First-principles data

DFT-r2SCAN gives N on O's site in a stack of monoclinic HfO₂(010) between Mo(110) electrodes (interface #1, 7.1 Å from the electrode's outermost atomic layer, in the monoclinic phase of HfO₂, CN = 3 (Hf), 9.4×10¹³/cm²) (remark: one site in one model; not checked against measurements) a defect formation energy at the electrode Fermi level, referenced to N₂ and O₂ molecules of 3.48 eV.